Relaxed structures from a DFT study of these cases:
- an N dangling bond (backed by two Si) with Se in place of the N near the interface of Si3N4 on the polar faces of Al0.25Ga0.75N
- an N dangling bond (backed by two Si) near the interface of Si3N4 on the polar faces of Al0.25Ga0.75N

They can include metastable forms and reference structures, such as a clean host or a free molecule. Learned potentials proposed many of the starting structures, and made any amorphous part.

A periodic cell (Al20Ga55H20N145SeSi50), relaxed in r2SCAN:
291
Lattice="11.4786 0 0 -0.4415 11.4701 0 -0.3003 -0.2072 23.7841" pbc="T T T"
N 10.251 1.236 0.5
N 0.057 6.645 0.526
N 9.189 4.415 0.682
N 3.855 2.719 0.842
N 6.108 5.039 0.766
N 2.144 8.907 0.843
N 10.586 9.703 0.828
N 4.309 11.075 0.778
N 6.988 2.02 0.895
N 0.802 3.553 0.851
N 3.13 5.823 0.946
N 8.332 7.379 0.928
N 5.271 8.059 0.908
N 1.665 0.431 0.952
N 7.52 10.479 1.005
Ga 8.752 2.513 1.258
Ga 10.161 7.872 1.332
Ga 6.543 0.295 1.424
Al 0.453 1.708 1.371
Ga 5.688 3.223 1.437
Ga 10.971 4.884 1.397
Ga 7.852 5.587 1.448
Al 4.793 6.29 1.446
Ga 1.809 7.057 1.37
Al 0.868 10.203 1.422
Al 9.302 11.008 1.355
Ga 3.388 0.902 1.454
Ga 2.619 4.115 1.469
Ga 7.021 8.672 1.499
Ga 3.923 9.331 1.508
N 0.388 1.774 3.282
N 8.819 2.53 3.268
N 10.983 4.861 3.31
N 10.127 7.86 3.292
N 0.885 10.091 3.33
N 9.262 10.958 3.256
N 6.541 0.21 3.376
N 3.513 0.969 3.396
N 5.668 3.347 3.388
N 2.6 4.074 3.413
N 7.842 5.561 3.371
N 4.847 6.348 3.371
N 1.754 7.124 3.369
N 6.972 8.64 3.421
N 3.914 9.331 3.428
Ga 1.707 0.459 3.931
Ga 7.014 2.027 3.918
Al 3.065 5.847 3.927
Ga 10.574 9.661 3.941
Ga 10.126 1.265 3.957
Ga 3.917 2.769 4.006
Ga 0.827 3.539 3.971
Ga 9.22 4.303 3.956
Al 6.105 5.078 3.985
Ga -0.014 6.622 3.992
Ga 8.348 7.364 3.963
Al 5.245 8.097 4.005
Al 2.156 8.866 4
Ga 7.477 10.45 3.969
Ga 4.363 11.154 4.042
N 1.709 0.471 5.9
N 10.116 1.241 5.905
N 7.002 1.968 5.899
N 3.907 2.761 5.944
N 0.79 3.558 5.925
N 9.268 4.314 5.905
N 6.122 5.059 5.867
N 3.015 5.858 5.852
N -0.016 6.569 5.942
N 8.35 7.375 5.904
N 5.211 8.143 5.887
N 2.179 8.862 5.901
N 10.554 9.662 5.889
N 7.44 10.467 5.921
N 4.383 11.139 5.992
Al 6.563 0.225 6.53
Ga 8.773 2.511 6.513
Ga 5.686 3.27 6.533
Ga 2.584 4.065 6.528
Al 10.996 4.813 6.526
Ga 7.89 5.573 6.497
Ga 4.79 6.335 6.519
Al 1.735 7.106 6.494
Ga 10.126 7.883 6.531
Ga 6.994 8.656 6.504
Al 3.909 9.374 6.523
Ga 9.227 10.928 6.545
Ga 3.468 0.973 6.57
Ga 0.402 1.751 6.566
Ga 0.848 10.155 6.556
N 6.548 0.222 8.434
N 11.001 4.798 8.42
N 7.838 5.563 8.432
N 1.734 7.104 8.383
N 6.955 8.633 8.447
N 3.932 9.335 8.413
N 3.432 1.008 8.531
N 0.429 1.708 8.536
N 8.767 2.509 8.456
N 5.642 3.291 8.492
N 2.62 4.015 8.488
N 4.837 6.324 8.477
N 10.115 7.918 8.473
N 0.857 10.2 8.528
N 9.223 10.922 8.495
Ga 9.208 4.318 9.029
Al 6.117 5.04 9.047
Ga -0.031 6.61 9.027
Ga 8.324 7.367 9.015
Al 5.231 8.098 9.029
Ga 10.096 1.243 9.111
Ga 6.99 2.004 9.092
Al 3.909 2.764 9.102
Ga 0.85 3.525 9.136
Ga 3.03 5.823 9.089
Ga 2.164 8.864 9.114
Ga 7.438 10.415 9.083
Ga 4.32 11.14 9.063
Al 1.729 0.461 9.175
Ga 10.568 9.7 9.191
N 6.132 5.005 10.94
N -0.016 6.646 10.948
N 8.346 7.385 10.923
N 5.213 8.091 10.915
N 3.907 2.769 11.002
N 9.197 4.314 10.952
N 2.967 5.846 11.035
N 7.436 10.413 11.043
N 4.266 11.052 11.002
N 1.696 0.46 11.102
N 10.072 1.298 11.056
N 7.043 1.981 11.063
N 0.82 3.499 11.133
N 2.182 8.81 11.08
N 10.562 9.76 11.21
Ga 10.968 4.87 11.525
Ga 6.47 0.167 11.586
Al 8.788 2.58 11.579
Ga 5.676 3.234 11.629
Ga 7.863 5.623 11.578
Ga 4.786 6.274 11.551
Ga 10.1 7.906 11.601
Ga 6.985 8.6 11.561
Al 3.931 9.271 11.606
Ga 3.487 0.974 11.705
Al 0.354 1.711 11.656
Al 1.67 7.074 11.672
Ga 2.604 4.061 11.777
Ga 9.133 11.029 11.758
Ga 0.945 10.121 11.869
H 0.224 1.504 13.231
H 3.77 1.137 13.293
N 6.084 -0.014 13.413
N 8.932 2.943 13.387
N 10.786 5.201 13.449
N 4.998 6.105 13.448
N 6.969 8.28 13.447
N 8.067 5.77 13.494
N 1.385 7.151 13.541
N 9.984 7.819 13.493
N 4.047 8.693 13.552
N 5.568 3.138 13.715
N 2.944 4.269 13.651
N 9.008 -0.005 13.803
N 1.558 9.834 13.812
H 6.538 3.381 13.946
H -0.025 4.533 13.87
Si 9.139 4.564 13.931
H 4.254 9.625 13.949
Si 8.386 7.414 14.001
Si 5.477 7.615 14.036
Si -0.222 6.84 14.109
Si 4.548 4.647 14.2
H 0.425 2.638 14.285
Si 2.37 8.346 14.307
Si 5.569 1.323 14.425
H 9.307 10.971 14.357
Si 6.942 11.177 14.483
Si 8.817 1.718 14.566
N 0.535 3.38 14.991
N 7.233 1.377 15.135
Si 2.158 3.884 15.108
Si 0.867 10.599 15.105
N 1.496 0.799 15.378
N 10.642 10.64 15.536
N 9.194 4.321 15.599
N 3.353 2.721 15.696
N 5.671 7.648 15.747
N 8.45 7.852 15.708
N 4.632 0.437 15.758
N 10.073 1.832 15.771
N 6.572 10.17 15.787
N 4.702 4.815 15.932
N -0.392 6.789 15.86
Si 10.604 3.451 16.021
N 2.786 8.044 15.994
Si -0.129 0.799 16.143
Si 3.001 1.162 16.136
H 9.044 5.118 16.202
N 1.936 5.24 16.236
Si 7.019 8.581 16.288
Si 9.793 7.578 16.739
Si 4.348 7.915 16.735
N 1.258 10.014 16.741
Si 4.529 3.322 16.823
Si 5.248 10.847 16.775
H 6.401 2.022 16.908
Si 3.433 5.371 17.033
Si 0.487 5.746 16.996
Si -0.39 10.189 17.154
Si 2.486 9.159 17.436
N 4.224 9.559 17.386
N 11.068 4.2 17.461
N 5.672 2.326 17.561
H 6.809 6.001 17.622
N 2.577 1.339 17.786
N 10.274 8.905 17.793
N -0.17 0.302 17.871
N 9.39 6.422 17.926
N 4.033 6.68 17.927
N 3.49 3.987 18.043
N 7.057 8.743 18.003
N 6.823 0.087 18.051
H 2.007 0.611 18.188
N 0.582 6.747 18.431
H 8.719 2.136 18.561
Si 7.914 5.954 18.594
Si 2.665 2.72 18.786
Si 7.33 10.328 18.777
Si 10.059 3.875 18.899
Si 5.888 1.254 19.007
N 9.64 2.197 18.987
N 8.347 4.405 19.168
Si 10.547 6.507 19.22
N 2.073 8.855 19.17
Si 10.343 0.673 19.294
N 8.943 10.656 19.373
Si 6.443 8.056 19.529
Si 10.061 9.283 19.49
Si 4.232 6.237 19.647
N 4.953 -0.105 19.83
N 1.298 3.038 19.816
Si 1.584 7.272 19.774
N 10.919 4.973 19.927
N 3.797 2.281 19.983
N 5.394 4.898 20.008
N 2.533 5.853 20.099
N 7.458 6.798 20.051
N 4.832 7.864 20.099
N 6.365 2.5 20.176
N 9.847 7.759 20.172
N 6.569 9.652 20.177
Si 7.099 4.047 20.274
N 2.119 0.321 20.353
N -0.082 9.893 20.438
Si 1.655 10.067 20.412
Si 1.122 4.664 20.452
Si 4.881 3.363 20.597
Si 4.665 9.641 20.635
Si 3.755 0.719 20.653
Si 1.142 1.619 20.905
N 11.01 0.969 21.007
H -0.436 10.705 20.962
Si 8.648 7.269 21.297
H 0.137 8.243 21.344
N 0.683 7.382 21.384
N 3.031 9.84 21.517
Si 7.043 9.783 21.831
Se 7.885 0.613 21.908
N 7.372 4.308 22.018
N 0.83 4.871 22.172
N 9.563 6.005 22.203
N 8.051 8.525 22.238
N 4.064 0.896 22.335
N 4.535 3.618 22.268
N 5.362 9.901 22.28
Si 9.925 1.39 22.417
N 1.702 2.315 22.393
N 10.211 3.118 22.412
H 5.486 6.115 22.377
Si -0.149 6.254 22.488
Si 8.982 4.409 22.694
Si 5.785 4.731 22.796
Si 3.969 10.758 22.811
Si 3.454 2.391 22.905
Si 0.451 3.406 22.914
H 1.918 8.684 23.605
H 10.262 9.494 23.588
H 7.974 7.346 23.696
H 4.979 7.93 23.671
H 7.183 10.382 23.781

A periodic cell (Al20Ga55H20N145SeSi50, charge +2), relaxed in r2SCAN:
291
Lattice="11.4786 0 0 -0.4415 11.4701 0 -0.3003 -0.2072 23.7841" pbc="T T T"
N 10.244 1.229 0.479
N 0.059 6.64 0.528
N 9.191 4.406 0.681
N 3.861 2.707 0.84
N 6.114 5.019 0.759
N 2.147 8.897 0.837
N 10.588 9.693 0.821
N 4.307 11.066 0.779
N 1.667 0.421 0.934
N 7.021 1.976 0.884
N 0.804 3.548 0.853
N 3.131 5.809 0.948
N 8.335 7.364 0.929
N 5.274 8.045 0.907
N 7.524 10.45 1.005
Ga 8.798 2.516 1.274
Ga 10.163 7.865 1.341
Ga 6.54 0.238 1.434
Al 0.461 1.7 1.368
Ga 5.687 3.21 1.419
Ga 10.977 4.884 1.405
Ga 1.808 7.052 1.376
Al 0.87 10.192 1.42
Al 9.306 10.988 1.357
Ga 3.385 0.89 1.463
Ga 2.619 4.101 1.48
Ga 7.858 5.576 1.456
Al 4.798 6.279 1.45
Ga 7.023 8.641 1.519
Ga 3.922 9.313 1.511
N 0.389 1.764 3.272
N 8.815 2.518 3.258
N 10.985 4.85 3.311
N 10.129 7.85 3.293
N 0.887 10.084 3.324
N 9.263 10.948 3.251
N 6.547 0.202 3.369
N 3.513 0.957 3.395
N 5.686 3.32 3.362
N 2.607 4.064 3.414
N 7.845 5.55 3.371
N 4.848 6.331 3.367
N 1.759 7.112 3.366
N 6.973 8.626 3.431
N 3.917 9.32 3.426
Ga 1.706 0.447 3.94
Ga 7.02 2.009 3.942
Al 3.067 5.837 3.939
Ga 10.578 9.651 3.945
Ga 10.132 1.25 3.959
Ga 3.923 2.755 4.005
Ga 0.829 3.528 3.975
Ga 9.224 4.297 3.962
Al 6.11 5.063 3.982
Ga -0.012 6.614 3.997
Ga 8.354 7.352 3.974
Al 5.244 8.084 4.013
Al 2.157 8.858 4.003
Ga 7.484 10.434 3.977
Ga 4.362 11.14 4.046
N 1.71 0.464 5.902
N 10.117 1.234 5.901
N 7.005 1.958 5.903
N 3.913 2.754 5.938
N 0.793 3.549 5.924
N 9.269 4.303 5.904
N 6.122 5.044 5.862
N 3.015 5.849 5.856
N -0.014 6.561 5.943
N 8.351 7.364 5.907
N 5.211 8.132 5.89
N 2.179 8.854 5.9
N 10.555 9.655 5.888
N 7.44 10.46 5.921
N 4.386 11.131 5.989
Al 6.564 0.214 6.537
Ga 8.778 2.503 6.52
Ga 5.688 3.261 6.542
Ga 2.586 4.057 6.531
Al 10.998 4.806 6.527
Ga 7.89 5.563 6.498
Ga 4.791 6.325 6.522
Al 1.735 7.099 6.499
Ga 10.128 7.876 6.534
Ga 6.994 8.646 6.507
Al 3.909 9.365 6.526
Ga 9.229 10.92 6.547
Ga 3.47 0.966 6.572
Ga 0.403 1.744 6.57
Ga 0.849 10.148 6.56
N 6.547 0.216 8.438
N 11.001 4.792 8.421
N 7.837 5.556 8.432
N 1.735 7.098 8.386
N 6.955 8.627 8.448
N 3.932 9.33 8.415
N 3.433 1.004 8.532
N 0.429 1.703 8.538
N 8.768 2.503 8.459
N 5.642 3.284 8.497
N 2.621 4.009 8.49
N 4.837 6.318 8.479
N 10.115 7.913 8.474
N 0.858 10.196 8.531
N 9.223 10.919 8.495
Ga 9.208 4.313 9.029
Al 6.117 5.035 9.047
Ga -0.032 6.605 9.027
Ga 8.324 7.363 9.013
Al 5.232 8.093 9.028
Ga 10.098 1.238 9.114
Ga 6.992 1.997 9.093
Al 3.908 2.759 9.103
Ga 0.849 3.52 9.134
Ga 3.03 5.818 9.087
Ga 2.163 8.86 9.113
Ga 7.44 10.409 9.08
Ga 4.319 11.135 9.062
Al 1.729 0.458 9.176
Ga 10.568 9.695 9.187
N 6.132 5.004 10.942
N 8.344 7.384 10.923
N 5.212 8.088 10.917
N 3.907 2.767 11.009
N 9.195 4.313 10.954
N 2.968 5.842 11.041
N -0.018 6.644 10.95
N 7.437 10.409 11.042
N 4.265 11.05 11.004
N 1.699 0.462 11.112
N 10.074 1.298 11.06
N 7.042 1.977 11.066
N 0.82 3.499 11.138
N 2.179 8.807 11.083
N 10.561 9.758 11.209
Ga 10.964 4.87 11.522
Ga 4.788 6.274 11.542
Ga 6.472 0.16 11.578
Al 8.787 2.578 11.579
Ga 5.68 3.232 11.619
Ga 7.864 5.623 11.57
Ga 10.097 7.905 11.594
Ga 6.984 8.599 11.556
Al 3.927 9.268 11.599
Ga 3.492 0.97 11.702
Al 0.354 1.712 11.66
Al 1.667 7.072 11.667
Ga 2.603 4.058 11.761
Ga 9.133 11.027 11.751
Ga 0.94 10.119 11.857
H 0.225 1.523 13.24
H 3.821 1.153 13.302
N 6.083 -0.026 13.407
N 8.92 2.948 13.39
N 6.962 8.287 13.449
N 10.774 5.206 13.45
N 8.057 5.778 13.494
N 4.997 6.105 13.451
N 1.385 7.141 13.545
N 9.976 7.817 13.491
N 4.039 8.689 13.555
N 5.568 3.141 13.721
N 2.952 4.277 13.664
N 9.004 -0.001 13.804
N 1.545 9.825 13.816
H 6.543 3.375 13.945
H -0.039 4.536 13.865
Si 9.129 4.568 13.931
H 4.247 9.625 13.943
Si 8.377 7.422 14.001
Si 5.472 7.625 14.035
Si -0.23 6.84 14.109
Si 4.572 4.645 14.207
H 0.418 2.654 14.28
Si 2.364 8.344 14.304
Si 5.562 1.319 14.396
H 9.303 10.974 14.355
Si 6.941 11.176 14.478
Si 8.807 1.719 14.562
N 0.525 3.391 14.995
N 7.22 1.376 15.128
Si 2.135 3.909 15.121
Si 0.851 10.593 15.105
N 1.486 0.797 15.373
N 10.628 10.646 15.539
N 9.182 4.333 15.603
N 3.322 2.742 15.7
N 5.665 7.649 15.749
N 8.445 7.859 15.71
N 4.624 0.459 15.755
N 10.059 1.842 15.776
N 6.562 10.172 15.785
N 4.707 4.818 15.939
N -0.395 6.805 15.865
Si 10.59 3.462 16.022
N 2.779 8.043 16
Si -0.143 0.807 16.135
Si 2.987 1.166 16.123
H 9.036 5.137 16.198
N 1.934 5.256 16.249
Si 7.012 8.585 16.286
Si 9.787 7.592 16.741
Si 4.345 7.923 16.735
N 1.242 10.014 16.745
Si 4.519 3.33 16.818
Si 5.241 10.855 16.76
H 6.402 2.04 16.922
Si 3.435 5.385 17.037
Si 0.474 5.762 17.004
Si -0.405 10.2 17.157
Si 2.471 9.163 17.439
N 4.209 9.57 17.373
N 11.063 4.211 17.463
N 5.644 2.313 17.559
H 6.803 6.02 17.628
N 2.566 1.347 17.776
N 10.248 8.927 17.804
N -0.18 0.313 17.872
N 9.39 6.439 17.934
N 4.038 6.689 17.931
N 6.804 0.091 18.044
N 3.488 3.994 18.046
N 7.047 8.751 18.005
H 1.951 0.638 18.149
N 0.577 6.763 18.438
H 8.743 2.146 18.496
Si 7.913 5.973 18.593
Si 2.661 2.721 18.785
Si 7.316 10.337 18.767
Si 10.055 3.89 18.899
Si 5.851 1.235 18.997
N 9.627 2.212 18.997
N 8.344 4.421 19.161
Si 10.544 6.521 19.23
N 2.071 8.865 19.175
Si 10.336 0.69 19.289
N 8.919 10.685 19.398
Si 6.44 8.068 19.532
Si 10.046 9.299 19.5
Si 4.228 6.246 19.646
N 4.935 -0.116 19.827
N 1.309 3.045 19.826
Si 1.581 7.281 19.781
N 10.919 4.981 19.932
N 3.825 2.266 19.951
N 5.401 4.889 20.005
N 6.379 2.495 20.149
N 2.535 5.86 20.099
N 7.453 6.81 20.059
N 4.83 7.87 20.103
N 9.84 7.773 20.182
N 6.556 9.676 20.175
Si 7.105 4.065 20.267
N 2.104 0.331 20.352
N -0.096 9.907 20.442
Si 1.639 10.075 20.412
Si 1.123 4.674 20.456
Si 4.878 3.361 20.601
Si 4.642 9.641 20.633
Si 3.741 0.713 20.653
Si 1.13 1.626 20.91
N 10.988 0.98 21.012
H -0.447 10.713 20.975
Si 8.645 7.283 21.305
H 0.132 8.25 21.346
N 0.678 7.39 21.385
N 3.015 9.847 21.519
Si 7.011 9.778 21.825
Se 7.802 0.703 21.982
N 7.374 4.293 22.013
N 0.837 4.883 22.175
N 9.556 6.018 22.207
N 8.044 8.552 22.237
N 4.062 0.896 22.331
N 4.538 3.606 22.265
N 5.345 9.906 22.281
Si 9.931 1.424 22.422
N 1.701 2.319 22.395
N 10.22 3.139 22.412
H 5.487 6.111 22.371
Si -0.148 6.262 22.494
Si 8.985 4.42 22.696
Si 5.787 4.73 22.793
Si 3.948 10.755 22.816
Si 3.445 2.385 22.908
Si 0.46 3.421 22.92
H 1.918 8.669 23.599
H 10.267 9.48 23.582
H 7.973 7.323 23.7
H 4.986 7.916 23.671
H 7.183 10.263 23.78

A periodic cell (Al20Ga55H20N145SeSi50, charge +2), relaxed in r2SCAN:
291
Lattice="11.4786 0 0 -0.4415 11.4701 0 -0.3003 -0.2072 23.7841" pbc="T T T"
N 10.291 1.232 0.496
N 0.081 6.637 0.528
N 7.224 1.829 0.612
N 9.212 4.398 0.687
N 6.154 4.988 0.734
N 3.907 2.681 0.822
N 2.179 8.879 0.827
N 10.627 9.683 0.818
N 4.33 11.05 0.767
N 1.71 0.405 0.921
N 0.841 3.551 0.86
N 3.165 5.795 0.91
N 8.376 7.335 0.938
N 5.31 8.019 0.905
N 7.593 10.39 0.975
Ga 8.924 2.522 1.318
Ga 5.741 3.173 1.32
Ga 10.2 7.855 1.35
Ga 6.589 0.137 1.387
Al 0.522 1.694 1.362
Ga 11.012 4.889 1.408
Al 4.819 6.252 1.443
Ga 1.846 7.029 1.366
Al 0.911 10.179 1.419
Al 9.357 10.972 1.372
Ga 3.419 0.874 1.465
Ga 2.665 4.102 1.476
Ga 7.884 5.557 1.464
Ga 7.061 8.599 1.524
Ga 3.951 9.285 1.504
N 8.841 2.502 3.25
N 6.588 0.193 3.305
N 0.424 1.751 3.265
N 5.755 3.27 3.264
N 11.014 4.837 3.311
N 10.158 7.841 3.296
N 0.919 10.071 3.319
N 9.297 10.939 3.253
N 3.547 0.939 3.388
N 2.649 4.046 3.405
N 7.875 5.535 3.371
N 4.881 6.304 3.356
N 1.789 7.096 3.356
N 7.001 8.611 3.427
N 3.95 9.301 3.415
Ga 1.739 0.433 3.944
Ga 7.055 1.981 3.945
Al 3.096 5.822 3.939
Ga 10.173 1.235 3.966
Ga 3.968 2.735 3.979
Ga 0.867 3.516 3.975
Ga 9.255 4.291 3.969
Al 6.143 5.031 3.957
Ga 0.02 6.603 4.001
Ga 8.383 7.339 3.981
Al 5.273 8.059 4.01
Al 2.186 8.841 4
Ga 10.613 9.637 3.953
Ga 7.517 10.418 3.972
Ga 4.397 11.122 4.03
N 6.141 5.017 5.835
N 3.036 5.839 5.848
N 1.733 0.454 5.897
N 10.139 1.226 5.897
N 7.027 1.941 5.887
N 3.945 2.743 5.91
N 0.817 3.539 5.917
N 9.29 4.289 5.9
N 0.007 6.552 5.94
N 8.371 7.352 5.906
N 5.232 8.116 5.881
N 2.201 8.844 5.892
N 10.577 9.646 5.888
N 7.46 10.451 5.907
N 4.416 11.118 5.968
Al 6.585 0.2 6.541
Ga 8.8 2.492 6.525
Ga 5.708 3.247 6.543
Ga 2.612 4.044 6.526
Al 11.021 4.796 6.53
Ga 7.904 5.549 6.498
Ga 4.814 6.307 6.517
Al 1.756 7.089 6.501
Ga 10.148 7.866 6.541
Ga 7.011 8.635 6.508
Al 3.931 9.352 6.521
Ga 3.496 0.957 6.564
Ga 0.427 1.735 6.575
Ga 0.872 10.137 6.566
Ga 9.249 10.91 6.551
N 6.559 0.212 8.432
N 11.012 4.787 8.418
N 7.846 5.549 8.425
N 1.745 7.094 8.383
N 6.965 8.624 8.443
N 3.942 9.326 8.406
N 3.446 0.999 8.518
N 0.439 1.697 8.534
N 8.777 2.497 8.455
N 5.655 3.277 8.488
N 2.634 4.001 8.479
N 4.85 6.31 8.468
N 10.125 7.908 8.474
N 0.869 10.191 8.528
N 9.232 10.913 8.493
Ga 9.218 4.309 9.034
Ga -0.021 6.6 9.034
Ga 8.332 7.357 9.017
Al 5.239 8.087 9.029
Ga 10.106 1.232 9.12
Ga 7.001 1.992 9.102
Al 3.919 2.754 9.105
Ga 0.86 3.517 9.139
Al 6.126 5.029 9.052
Ga 3.039 5.811 9.089
Ga 2.173 8.854 9.119
Ga 7.448 10.403 9.089
Ga 4.329 11.129 9.064
Al 1.74 0.453 9.177
Ga 10.578 9.691 9.196
N 6.13 5.002 10.94
N 8.342 7.385 10.922
N 5.209 8.088 10.913
N 3.907 2.767 11.003
N 9.195 4.312 10.954
N 2.965 5.842 11.032
N -0.02 6.644 10.952
N 7.435 10.41 11.044
N 4.264 11.05 11
N 1.7 0.462 11.106
N 10.073 1.297 11.06
N 7.042 1.978 11.068
N 0.817 3.498 11.131
N 2.179 8.808 11.083
N 10.56 9.759 11.209
Ga 10.964 4.87 11.531
Ga 6.469 0.162 11.588
Al 8.787 2.58 11.586
Ga 5.675 3.234 11.634
Ga 7.859 5.624 11.578
Ga 4.783 6.272 11.55
Ga 10.094 7.906 11.603
Ga 6.979 8.598 11.563
Al 3.927 9.268 11.605
Ga 3.492 0.974 11.7
Al 0.355 1.711 11.661
Al 1.666 7.071 11.675
Ga 2.598 4.059 11.774
Ga 9.129 11.028 11.761
Ga 0.939 10.121 11.868
H 0.22 1.512 13.237
H 3.812 1.157 13.302
N 6.059 -0.022 13.41
N 8.914 2.954 13.394
N 10.766 5.213 13.456
N 8.047 5.782 13.494
N 4.978 6.111 13.45
N 1.366 7.161 13.544
N 9.963 7.834 13.497
N 6.947 8.291 13.452
N 4.024 8.7 13.555
N 5.542 3.149 13.716
N 2.916 4.276 13.652
N 8.98 0.01 13.81
N 1.528 9.847 13.821
H -0.046 4.547 13.877
Si 9.118 4.577 13.932
H 4.236 9.636 13.943
H 6.509 3.389 13.962
Si 8.364 7.425 14
Si 5.454 7.622 14.034
Si -0.244 6.855 14.109
Si 4.522 4.655 14.196
H 0.388 2.648 14.287
Si 2.344 8.36 14.304
Si 5.518 1.323 14.399
H 9.275 10.985 14.366
Si 6.913 11.19 14.483
Si 8.777 1.732 14.571
N 0.501 3.384 15
N 7.189 1.388 15.132
Si 2.123 3.895 15.103
Si 0.824 10.607 15.109
N 1.454 0.808 15.391
N 10.598 10.655 15.55
N 9.165 4.342 15.603
N 3.31 2.731 15.703
N 8.421 7.869 15.714
N 4.588 0.442 15.756
N 10.026 1.849 15.793
N 5.642 7.658 15.752
N 6.539 10.185 15.792
N 4.666 4.826 15.934
N -0.42 6.818 15.869
Si 10.57 3.467 16.023
N 2.752 8.062 15.999
Si -0.171 0.817 16.143
Si 2.961 1.17 16.138
H 9.019 5.149 16.194
N 1.899 5.255 16.236
Si 6.987 8.597 16.283
Si 9.762 7.605 16.741
Si 4.315 7.928 16.73
Si 4.485 3.336 16.817
N 1.212 10.027 16.753
Si 5.201 10.853 16.756
H 6.353 2.035 16.896
Si 3.395 5.383 17.026
Si 0.454 5.768 16.995
Si -0.433 10.21 17.165
Si 2.451 9.176 17.427
N 4.192 9.567 17.398
N 11.035 4.219 17.468
N 5.628 2.34 17.558
H 6.769 6.045 17.626
N 2.537 1.343 17.795
N 10.211 8.943 17.815
N -0.224 0.319 17.89
N 9.363 6.456 17.939
N 4.002 6.69 17.925
N 7.025 8.77 18.012
N 6.77 0.098 18.051
N 3.452 4.002 18.053
H 1.932 0.629 18.172
H 8.739 2.159 18.444
N 0.55 6.771 18.439
Si 7.883 5.986 18.585
Si 2.622 2.73 18.783
Si 7.282 10.354 18.772
Si 10.028 3.904 18.895
Si 5.827 1.262 18.976
N 9.581 2.225 19.015
N 8.315 4.434 19.148
Si 10.518 6.536 19.228
N 2.036 8.884 19.176
Si 10.286 0.7 19.296
N 8.866 10.703 19.439
Si 6.405 8.078 19.514
Si 9.999 9.316 19.503
Si 4.198 6.236 19.628
N 4.879 -0.115 19.82
N 1.261 3.046 19.834
Si 1.559 7.293 19.772
N 10.883 4.996 19.94
N 3.778 2.282 19.97
N 5.382 4.89 20.008
N 2.507 5.868 20.096
N 7.419 6.825 20.056
N 4.797 7.876 20.094
N 6.368 2.479 20.166
Si 7.082 4.057 20.248
N 9.809 7.788 20.193
N 6.513 9.698 20.189
N 2.042 0.343 20.375
Si 1.094 4.686 20.445
Si 1.576 10.086 20.407
N -0.152 9.924 20.456
Si 3.69 0.725 20.639
Si 4.869 3.355 20.587
Si 4.552 9.647 20.586
Si 1.067 1.64 20.927
H -0.505 10.725 20.996
N 10.893 0.996 21.062
Si 8.618 7.269 21.291
H 0.103 8.263 21.34
N 0.66 7.41 21.383
N 2.946 9.841 21.516
Si 6.842 9.615 21.846
N 7.376 4.339 21.995
N 0.841 4.906 22.169
N 9.55 6.044 22.222
N 4.039 0.882 22.322
N 4.555 3.592 22.266
N 7.964 8.505 22.266
N 5.246 9.855 22.284
N 1.692 2.329 22.399
N 10.243 3.19 22.442
H 5.453 6.132 22.384
Se 7.45 1.19 22.462
Si 9.876 1.505 22.491
Si -0.144 6.28 22.49
Si 8.988 4.448 22.695
Si 5.787 4.747 22.76
Si 3.868 10.735 22.805
Si 3.438 2.382 22.888
Si 0.481 3.453 22.929
H 1.942 8.648 23.588
H 10.327 9.479 23.578
H 8.008 7.282 23.711
H 5.01 7.883 23.669
H 7.377 10.14 23.75
